First-principles data

Compound  System  Method  Remark  Onset of the O K-edge absorption (where the cross-section reaches 0.25 Mb) [eV]  Centroid of the O K-edge absorption (over 528 to 548 eV) [eV]  Peak energy of the O K-edge absorption (1st of 3 peaks) [eV]  Peak energy of the O K-edge absorption (2nd of 3 peaks) [eV]  Peak energy of the O K-edge absorption (3rd of 3 peaks) [eV]
a-InGaZnO4 (cooling rate 3 K/ps)  O atom (neighbours Zn at 2.00 Å (which has 5 O), Zn at 2.02 Å (5 O), Zn at 2.05 Å (4 O), In at 2.18 Å (5 O)), defect-free quenched configuration #5, spectral broadening 1 eV, measured ZnO peak used as the energy calibration standard  r²SCAN with a full core hole  such values missed their lab check; a learned potential made the glass  531.70  538.52  533.9  538.1  545.3